DFT results

Calculations on ScTaO4 in P21 (+4.5% shear strain between [100] and [010]) with LAK yield a computed smallest direct gap of 3.858 eV.

Calculations on orthorhombic Ge4Ni4Ti3 in Immm, orthorhombic (-1% isotropic strain within the (001) plane) with vdW-DF3-opt1 yield a density of states within about 0.4 eV of the Fermi level of 0.600 states/eV per atom, an energy relative to the unstrained cell of 3.129 meV/atom and a mean in-plane stress, positive in tension of -3.366 GPa.

Calculations on CsRbCu6Se4 in Cm with GW (G0W0@HSE06) yield a computed smallest direct gap of 1.071 eV.

With DFT (PBEsol), we obtain for trigonal CCrMoN in P3m1, trigonal (+1% isotropic strain within the (0001) plane) a strain normal to the (0001) plane of -0.460 %.

With DFT (PBEsol), we obtain for an isolated sheet of ordered In0.75Ga0.25Te (+0.75% uniaxial strain along the shortest lattice vector) (remark: doubtful) an electron affinity of 4.1 eV.

With vdW-DF, we obtain for tetragonal Ba2BiCa2PS in I4mm, tetragonal (remark: doubtful: it includes the strain energy of another functional's geometry) a formation energy of -1.5 eV/atom.

With WC, we obtain for AgF2H in R-3m (at 8 GPa) a volume of 10 Å³/atom.

With HSE06 hybrid DFT, we obtain for triclinic As4Be2GeSi in P1, triclinic an energy relative to the I-4 order of 35.44 meV/atom.

Calculations on cubic Ag4SnSr in F-43m, cubic with r2SCAN meta-GGA (remark: without LO-TO splitting) yield a highest zone-center phonon of 202 cm-1.

Calculations on triclinic BaLaNbO6Zn in P1, triclinic with GW (G0W0@r2SCAN) yield a computed smallest direct gap of 5.191 eV.

With r2SCAN meta-GGA, we obtain for MoRu2Ni in P4/mmm a density of 11.16 g/cm³, a mean distance to the nearest neighbour of 2.640 Å, a lattice constant a of 3.810 Å, a lattice constant c of 3.656 Å and a mean distance from the Mo site to its 12 nearest neighbours of 2.658 Å.

Calculations on tetragonal H4MgTl2 in I4/mmm, tetragonal with HSE06 hybrid DFT (remark: without LO-TO splitting) yield a highest zone-center phonon of 1205 cm-1.

With r2SCAN meta-GGA, we obtain for monoclinic Cu4GeSnTe6 in Cm, monoclinic (uniaxial strain ε = -0.5% along [010]) a density of states within about 0.4 eV of the Fermi level of 0.186 states/eV per atom, an energy relative to the unstrained cell of 0.175 meV/atom and a uniaxial stress, positive in tension of -0.360 GPa.

With DFT (PBEsol), we obtain for tetragonal CoMn3Si4Y2 in P-4m2, tetragonal a formation energy of -0.7 eV/atom.

With SevenNet-0 (machine-learned potential), we obtain for tetragonal AuKSe2 in P4/mbm, tetragonal a bulk modulus of 13 GPa.

With DFT-LDA, we obtain for monoclinic C6N6O3 in P21/c, monoclinic a computed band gap of 3.7 eV.